MoO2Br2 [Cc] (temperature: 300, mass of: Br, mass: 16.0) was studied in Boltzmann equation in r2SCAN+D4, with Br's mass set to 16, where its κ_l,avg (300 K, BTE, r2SCAN, mass of one element modified) equals 2.98 W/m-K, its largest principal value of the r2SCAN BTE lattice thermal conductivity tensor at 300 K with the mass of one element artificially altered equals 4.64 W/m-K, its r2SCAN BTE phonon thermal conductivity κ_ph in the direction of poorest heat conduction at 300 K, with one element assigned a different mass equals 0.70 W/m-K, its κ_L,max/κ_L,min at 300 K (r²SCAN, BTE, mass of one element modified) equals 6.64, its isotopically pure average lattice thermal conductivity at 300 K (r2SCAN, BTE, one element's mass changed) equals 3.01 W/m-K and its mean relative phonon linewidth at 300 K (BTE, r2SCAN, one element's mass changed) equals 2.54 %.

wurtzite-derived Mg2SbN3 [Cmc21] (temperature: 300, mass of: Sb, mass: 50.9) was studied in Boltzmann equation in r2SCAN, with Sb's mass set to 50.9, where its κ_l,avg (300 K, BTE, r2SCAN, mass of one element modified) equals 55.48 W/m-K, its largest principal value of the r2SCAN BTE lattice thermal conductivity tensor at 300 K with the mass of one element artificially altered equals 64.06 W/m-K, its r2SCAN BTE phonon thermal conductivity κ_ph in the direction of poorest heat conduction at 300 K, with one element assigned a different mass equals 49.41 W/m-K, its κ_L,max/κ_L,min at 300 K (r²SCAN, BTE, mass of one element modified) equals 1.30, its isotopically pure average lattice thermal conductivity at 300 K (r2SCAN, BTE, one element's mass changed) equals 58.39 W/m-K and its mean relative phonon linewidth at 300 K (BTE, r2SCAN, one element's mass changed) equals 0.44 %.

Within Boltzmann equation in r2SCAN, with Zn's mass set to 20, Ca2ZnN2 [#139] (temperature: 300, mass of: Zn, mass: 20.0) is found to have a κ_l,avg (300 K, BTE, r2SCAN, mass of one element modified) of 13.02 W/m-K, a largest principal value of the r2SCAN BTE lattice thermal conductivity tensor at 300 K with the mass of one element artificially altered of 13.11 W/m-K, a r2SCAN BTE phonon thermal conductivity κ_ph in the direction of poorest heat conduction at 300 K, with one element assigned a different mass of 12.98 W/m-K, a κ_L,max/κ_L,min at 300 K (r²SCAN, BTE, mass of one element modified) of 1.01, an isotopically pure average lattice thermal conductivity at 300 K (r2SCAN, BTE, one element's mass changed) of 13.63 W/m-K and a mean relative phonon linewidth at 300 K (BTE, r2SCAN, one element's mass changed) of 1.40 %.

Within Boltzmann equation in r2SCAN, with Zn's mass set to 24.3, MgZnTi2O6 [R3] (temperature: 300, mass of: Zn, mass: 24.3) is found to have a κ_l,avg (300 K, BTE, r2SCAN, mass of one element modified) of 8.21 W/m-K, a largest principal value of the r2SCAN BTE lattice thermal conductivity tensor at 300 K with the mass of one element artificially altered of 8.54 W/m-K, a r2SCAN BTE phonon thermal conductivity κ_ph in the direction of poorest heat conduction at 300 K, with one element assigned a different mass of 7.55 W/m-K, a κ_L,max/κ_L,min at 300 K (r²SCAN, BTE, mass of one element modified) of 1.13, an isotopically pure average lattice thermal conductivity at 300 K (r2SCAN, BTE, one element's mass changed) of 8.27 W/m-K and a mean relative phonon linewidth at 300 K (BTE, r2SCAN, one element's mass changed) of 2.29 %.

Within Boltzmann equation in r2SCAN, with Lu's mass set to 88.9, BaLu2O4 [Pnma] (temperature: 300, mass of: Lu, mass: 88.9) is found to have a κ_l,avg (300 K, BTE, r2SCAN, mass of one element modified) of 6.29 W/m-K, a largest principal value of the r2SCAN BTE lattice thermal conductivity tensor at 300 K with the mass of one element artificially altered of 10.14 W/m-K, a r2SCAN BTE phonon thermal conductivity κ_ph in the direction of poorest heat conduction at 300 K, with one element assigned a different mass of 4.05 W/m-K, a κ_L,max/κ_L,min at 300 K (r²SCAN, BTE, mass of one element modified) of 2.50, an isotopically pure average lattice thermal conductivity at 300 K (r2SCAN, BTE, one element's mass changed) of 6.31 W/m-K and a mean relative phonon linewidth at 300 K (BTE, r2SCAN, one element's mass changed) of 2.09 %.

Within Boltzmann equation in r2SCAN, with Cr's mass set to 27, MgAlCrO4 [#74] (temperature: 300, mass of: Cr, mass: 27.0) (remark: without scattering by spins) is found to have a κ_l,avg (300 K, BTE, r2SCAN, mass of one element modified) of 43.40 W/m-K, a largest principal value of the r2SCAN BTE lattice thermal conductivity tensor at 300 K with the mass of one element artificially altered of 45.92 W/m-K, a r2SCAN BTE phonon thermal conductivity κ_ph in the direction of poorest heat conduction at 300 K, with one element assigned a different mass of 39.96 W/m-K, a κ_L,max/κ_L,min at 300 K (r²SCAN, BTE, mass of one element modified) of 1.15, an isotopically pure average lattice thermal conductivity at 300 K (r2SCAN, BTE, one element's mass changed) of 44.14 W/m-K and a κ_ph,a (300 K, r2SCAN BTE, modified mass for one atomic species) of 39.96 W/m-K.

Mg2TaN3 [Cmc21] (temperature: 300, mass of: Ta, mass: 75.0) was studied in Boltzmann equation in r2SCAN, with Ta's mass set to 75, where its κ_l,avg (300 K, BTE, r2SCAN, mass of one element modified) equals 42.42 W/m-K, its largest principal value of the r2SCAN BTE lattice thermal conductivity tensor at 300 K with the mass of one element artificially altered equals 48.97 W/m-K, its r2SCAN BTE phonon thermal conductivity κ_ph in the direction of poorest heat conduction at 300 K, with one element assigned a different mass equals 38.81 W/m-K, its κ_L,max/κ_L,min at 300 K (r²SCAN, BTE, mass of one element modified) equals 1.26, its isotopically pure average lattice thermal conductivity at 300 K (r2SCAN, BTE, one element's mass changed) equals 44.25 W/m-K and its mean relative phonon linewidth at 300 K (BTE, r2SCAN, one element's mass changed) equals 0.54 %.

Within Boltzmann equation in r2SCAN, with Sr's mass set to 177, SrZnOTe [#186] (temperature: 300, mass of: Sr, mass: 177.0) is found to have a κ_l,avg (300 K, BTE, r2SCAN, mass of one element modified) of 4.41 W/m-K, a largest principal value of the r2SCAN BTE lattice thermal conductivity tensor at 300 K with the mass of one element artificially altered of 5.54 W/m-K, a r2SCAN BTE phonon thermal conductivity κ_ph in the direction of poorest heat conduction at 300 K, with one element assigned a different mass of 2.16 W/m-K, a κ_L,max/κ_L,min at 300 K (r²SCAN, BTE, mass of one element modified) of 2.57, an isotopically pure average lattice thermal conductivity at 300 K (r2SCAN, BTE, one element's mass changed) of 4.48 W/m-K and a mean relative phonon linewidth at 300 K (BTE, r2SCAN, one element's mass changed) of 1.53 %.

Within Boltzmann equation in r2SCAN, with Ca's mass set to 120, Ca2ScNbO6 [#14] (temperature: 300, mass of: Ca, mass: 120.0) is found to have a κ_l,avg (300 K, BTE, r2SCAN, mass of one element modified) of 4.09 W/m-K, a largest principal value of the r2SCAN BTE lattice thermal conductivity tensor at 300 K with the mass of one element artificially altered of 4.45 W/m-K, a r2SCAN BTE phonon thermal conductivity κ_ph in the direction of poorest heat conduction at 300 K, with one element assigned a different mass of 3.84 W/m-K, a κ_L,max/κ_L,min at 300 K (r²SCAN, BTE, mass of one element modified) of 1.16, an isotopically pure average lattice thermal conductivity at 300 K (r2SCAN, BTE, one element's mass changed) of 4.11 W/m-K and a mean relative phonon linewidth at 300 K (BTE, r2SCAN, one element's mass changed) of 3.10 %.

Within Boltzmann equation in r2SCAN, with Be's mass set to 24.3, CaBe2As2 [P-3m1] (temperature: 300, mass of: Be, mass: 24.3) is found to have a κ_l,avg (300 K, BTE, r2SCAN, mass of one element modified) of 14.04 W/m-K, a largest principal value of the r2SCAN BTE lattice thermal conductivity tensor at 300 K with the mass of one element artificially altered of 16.73 W/m-K, a r2SCAN BTE phonon thermal conductivity κ_ph in the direction of poorest heat conduction at 300 K, with one element assigned a different mass of 8.66 W/m-K, a κ_L,max/κ_L,min at 300 K (r²SCAN, BTE, mass of one element modified) of 1.93, an isotopically pure average lattice thermal conductivity at 300 K (r2SCAN, BTE, one element's mass changed) of 14.17 W/m-K and a mean relative phonon linewidth at 300 K (BTE, r2SCAN, one element's mass changed) of 0.72 %.

Within Boltzmann equation in r2SCAN, with Al's mass set to 69.7, CuAlSeS [I212121] (temperature: 300, mass of: Al, mass: 69.7) is found to have a κ_l,avg (300 K, BTE, r2SCAN, mass of one element modified) of 6.07 W/m-K, a largest principal value of the r2SCAN BTE lattice thermal conductivity tensor at 300 K with the mass of one element artificially altered of 6.25 W/m-K, a r2SCAN BTE phonon thermal conductivity κ_ph in the direction of poorest heat conduction at 300 K, with one element assigned a different mass of 5.73 W/m-K, a κ_L,max/κ_L,min at 300 K (r²SCAN, BTE, mass of one element modified) of 1.09, an isotopically pure average lattice thermal conductivity at 300 K (r2SCAN, BTE, one element's mass changed) of 6.11 W/m-K and a mean relative phonon linewidth at 300 K (BTE, r2SCAN, one element's mass changed) of 2.74 %.

Within Boltzmann equation in r2SCAN, with Sr's mass set to 40.1, monoclinic Sr2ScSbO6 (temperature: 300, mass of: Sr, mass: 40.1) is found to have a κ_l,avg (300 K, BTE, r2SCAN, mass of one element modified) of 4.26 W/m-K, a largest principal value of the r2SCAN BTE lattice thermal conductivity tensor at 300 K with the mass of one element artificially altered of 4.54 W/m-K, a r2SCAN BTE phonon thermal conductivity κ_ph in the direction of poorest heat conduction at 300 K, with one element assigned a different mass of 3.97 W/m-K, a κ_L,max/κ_L,min at 300 K (r²SCAN, BTE, mass of one element modified) of 1.14, an isotopically pure average lattice thermal conductivity at 300 K (r2SCAN, BTE, one element's mass changed) of 4.26 W/m-K and a mean relative phonon linewidth at 300 K (BTE, r2SCAN, one element's mass changed) of 2.27 %.

HgZn2Te3 [#9] (temperature: 300, mass of: Hg, mass: 65.4) was studied in Boltzmann equation in r2SCAN, with Hg's mass set to 65.4, where its κ_l,avg (300 K, BTE, r2SCAN, mass of one element modified) equals 4.17 W/m-K, its largest principal value of the r2SCAN BTE lattice thermal conductivity tensor at 300 K with the mass of one element artificially altered equals 4.38 W/m-K, its r2SCAN BTE phonon thermal conductivity κ_ph in the direction of poorest heat conduction at 300 K, with one element assigned a different mass equals 3.98 W/m-K, its κ_L,max/κ_L,min at 300 K (r²SCAN, BTE, mass of one element modified) equals 1.10, its isotopically pure average lattice thermal conductivity at 300 K (r2SCAN, BTE, one element's mass changed) equals 4.21 W/m-K and its mean relative phonon linewidth at 300 K (BTE, r2SCAN, one element's mass changed) equals 1.91 %.

Within Boltzmann equation in r2SCAN, with Cu's mass set to 6.9, CuTaO3 [#167] (temperature: 300, mass of: Cu, mass: 6.9) is found to have a κ_l,avg (300 K, BTE, r2SCAN, mass of one element modified) of 6.73 W/m-K, a largest principal value of the r2SCAN BTE lattice thermal conductivity tensor at 300 K with the mass of one element artificially altered of 7.33 W/m-K, a r2SCAN BTE phonon thermal conductivity κ_ph in the direction of poorest heat conduction at 300 K, with one element assigned a different mass of 6.44 W/m-K, a κ_L,max/κ_L,min at 300 K (r²SCAN, BTE, mass of one element modified) of 1.14, an isotopically pure average lattice thermal conductivity at 300 K (r2SCAN, BTE, one element's mass changed) of 6.74 W/m-K and a mean relative phonon linewidth at 300 K (BTE, r2SCAN, one element's mass changed) of 4.53 %.

Gd2HgO4 [#12] (temperature: 300, mass of: Hg, mass: 40.0) was studied in Boltzmann equation in r2SCAN, with Hg's mass set to 40 (remark: without scattering by spins), where its κ_l,avg (300 K, BTE, r2SCAN, mass of one element modified) equals 5.81 W/m-K, its largest principal value of the r2SCAN BTE lattice thermal conductivity tensor at 300 K with the mass of one element artificially altered equals 6.90 W/m-K, its r2SCAN BTE phonon thermal conductivity κ_ph in the direction of poorest heat conduction at 300 K, with one element assigned a different mass equals 4.80 W/m-K, its κ_L,max/κ_L,min at 300 K (r²SCAN, BTE, mass of one element modified) equals 1.44, its isotopically pure average lattice thermal conductivity at 300 K (r2SCAN, BTE, one element's mass changed) equals 5.83 W/m-K and its κ_ph,a (300 K, r2SCAN BTE, modified mass for one atomic species) equals 5.62 W/m-K.

Bi2TeS2 [#166] (temperature: 300, mass of: Te, mass: 79.0) was studied in Boltzmann equation in r2SCAN+rVV10, with Te's mass set to 79, where its κ_l,avg (300 K, BTE, r2SCAN, mass of one element modified) equals 1.83 W/m-K, its largest principal value of the r2SCAN BTE lattice thermal conductivity tensor at 300 K with the mass of one element artificially altered equals 2.36 W/m-K, its r2SCAN BTE phonon thermal conductivity κ_ph in the direction of poorest heat conduction at 300 K, with one element assigned a different mass equals 0.77 W/m-K, its κ_L,max/κ_L,min at 300 K (r²SCAN, BTE, mass of one element modified) equals 3.08, its isotopically pure average lattice thermal conductivity at 300 K (r2SCAN, BTE, one element's mass changed) equals 1.83 W/m-K and its mean relative phonon linewidth at 300 K (BTE, r2SCAN, one element's mass changed) equals 5.19 %.

Within Boltzmann equation in r2SCAN, with Mg's mass set to 118.7, MgSn(BO3)2 [#148] (temperature: 300, grain: 20, mass of: Mg, mass: 118.7) is found to have a κ_l,avg (300 K, BTE, r2SCAN, mass of one element modified) of 13.13 W/m-K, a largest principal value of the r2SCAN BTE lattice thermal conductivity tensor at 300 K with the mass of one element artificially altered of 14.02 W/m-K, a r2SCAN BTE phonon thermal conductivity κ_ph in the direction of poorest heat conduction at 300 K, with one element assigned a different mass of 11.34 W/m-K, a κ_L,max/κ_L,min at 300 K (r²SCAN, BTE, mass of one element modified) of 1.24, an isotopically pure average lattice thermal conductivity at 300 K (r2SCAN, BTE, one element's mass changed) of 14.04 W/m-K and a mean relative phonon linewidth at 300 K (BTE, r2SCAN, one element's mass changed) of 0.81 %.

CaAl4O7 [C2/c] (temperature: 300, mass of: Ca, mass: 87.6) was studied in Boltzmann equation in r2SCAN, with Ca's mass set to 87.6, where its κ_l,avg (300 K, BTE, r2SCAN, mass of one element modified) equals 8.21 W/m-K, its largest principal value of the r2SCAN BTE lattice thermal conductivity tensor at 300 K with the mass of one element artificially altered equals 10.33 W/m-K, its r2SCAN BTE phonon thermal conductivity κ_ph in the direction of poorest heat conduction at 300 K, with one element assigned a different mass equals 6.97 W/m-K, its κ_L,max/κ_L,min at 300 K (r²SCAN, BTE, mass of one element modified) equals 1.48, its isotopically pure average lattice thermal conductivity at 300 K (r2SCAN, BTE, one element's mass changed) equals 8.26 W/m-K and its mean relative phonon linewidth at 300 K (BTE, r2SCAN, one element's mass changed) equals 1.21 %.

Within Boltzmann equation in r2SCAN+rVV10, with Al's mass set to 119, chalcopyrite CuAlSe2 (temperature: 300, mass of: Al, mass: 119.0) is found to have a κ_l,avg (300 K, BTE, r2SCAN, mass of one element modified) of 9.14 W/m-K, a largest principal value of the r2SCAN BTE lattice thermal conductivity tensor at 300 K with the mass of one element artificially altered of 9.99 W/m-K, a r2SCAN BTE phonon thermal conductivity κ_ph in the direction of poorest heat conduction at 300 K, with one element assigned a different mass of 8.71 W/m-K, a κ_L,max/κ_L,min at 300 K (r²SCAN, BTE, mass of one element modified) of 1.15, an isotopically pure average lattice thermal conductivity at 300 K (r2SCAN, BTE, one element's mass changed) of 9.19 W/m-K and a mean relative phonon linewidth at 300 K (BTE, r2SCAN, one element's mass changed) of 2.54 %.

Within Boltzmann equation in r2SCAN+rVV10, with Zn's mass set to 24.3, ZnBe2Te3 [Cc] (temperature: 300, mass of: Zn, mass: 24.3) is found to have a κ_l,avg (300 K, BTE, r2SCAN, mass of one element modified) of 33.55 W/m-K, a largest principal value of the r2SCAN BTE lattice thermal conductivity tensor at 300 K with the mass of one element artificially altered of 35.98 W/m-K, a r2SCAN BTE phonon thermal conductivity κ_ph in the direction of poorest heat conduction at 300 K, with one element assigned a different mass of 30.75 W/m-K, a κ_L,max/κ_L,min at 300 K (r²SCAN, BTE, mass of one element modified) of 1.17, an isotopically pure average lattice thermal conductivity at 300 K (r2SCAN, BTE, one element's mass changed) of 46.17 W/m-K and a mean relative phonon linewidth at 300 K (BTE, r2SCAN, one element's mass changed) of 0.39 %.

Within Boltzmann equation in r2SCAN, with Ga's mass set to 190, hexagonal InGaO3 [P63/mmc] (temperature: 300, mass of: Ga, mass: 190.0) is found to have a κ_l,avg (300 K, BTE, r2SCAN, mass of one element modified) of 21.36 W/m-K, a largest principal value of the r2SCAN BTE lattice thermal conductivity tensor at 300 K with the mass of one element artificially altered of 22.64 W/m-K, a r2SCAN BTE phonon thermal conductivity κ_ph in the direction of poorest heat conduction at 300 K, with one element assigned a different mass of 18.79 W/m-K, a κ_L,max/κ_L,min at 300 K (r²SCAN, BTE, mass of one element modified) of 1.20, an isotopically pure average lattice thermal conductivity at 300 K (r2SCAN, BTE, one element's mass changed) of 21.71 W/m-K and a mean relative phonon linewidth at 300 K (BTE, r2SCAN, one element's mass changed) of 1.64 %.

Within Boltzmann equation in r2SCAN, with Al's mass set to 69.7, InAlO3 [#194] (temperature: 300, mass of: Al, mass: 69.7) is found to have a κ_l,avg (300 K, BTE, r2SCAN, mass of one element modified) of 31.02 W/m-K, a largest principal value of the r2SCAN BTE lattice thermal conductivity tensor at 300 K with the mass of one element artificially altered of 32.13 W/m-K, a r2SCAN BTE phonon thermal conductivity κ_ph in the direction of poorest heat conduction at 300 K, with one element assigned a different mass of 28.81 W/m-K, a κ_L,max/κ_L,min at 300 K (r²SCAN, BTE, mass of one element modified) of 1.12, an isotopically pure average lattice thermal conductivity at 300 K (r2SCAN, BTE, one element's mass changed) of 31.06 W/m-K and a mean relative phonon linewidth at 300 K (BTE, r2SCAN, one element's mass changed) of 1.32 %.

Within Boltzmann equation in r2SCAN, with Te's mass set to 32.1, Cu2ZnGeTeS3 [#8] (temperature: 300, mass of: Te, mass: 32.1) is found to have a κ_l,avg (300 K, BTE, r2SCAN, mass of one element modified) of 6.62 W/m-K, a largest principal value of the r2SCAN BTE lattice thermal conductivity tensor at 300 K with the mass of one element artificially altered of 7.03 W/m-K, a r2SCAN BTE phonon thermal conductivity κ_ph in the direction of poorest heat conduction at 300 K, with one element assigned a different mass of 6.29 W/m-K, a κ_L,max/κ_L,min at 300 K (r²SCAN, BTE, mass of one element modified) of 1.12, an isotopically pure average lattice thermal conductivity at 300 K (r2SCAN, BTE, one element's mass changed) of 6.69 W/m-K and a mean relative phonon linewidth at 300 K (BTE, r2SCAN, one element's mass changed) of 2.74 %.

Within Boltzmann equation in r2SCAN, with Hg's mass set to 65.4, CuHg2AlTe4 [#82] (temperature: 300, grain: 20, mass of: Hg, mass: 65.4) is found to have a κ_l,avg (300 K, BTE, r2SCAN, mass of one element modified) of 2.23 W/m-K, a largest principal value of the r2SCAN BTE lattice thermal conductivity tensor at 300 K with the mass of one element artificially altered of 2.24 W/m-K, a r2SCAN BTE phonon thermal conductivity κ_ph in the direction of poorest heat conduction at 300 K, with one element assigned a different mass of 2.19 W/m-K, a κ_L,max/κ_L,min at 300 K (r²SCAN, BTE, mass of one element modified) of 1.02, an isotopically pure average lattice thermal conductivity at 300 K (r2SCAN, BTE, one element's mass changed) of 2.24 W/m-K and a mean relative phonon linewidth at 300 K (BTE, r2SCAN, one element's mass changed) of 2.67 %.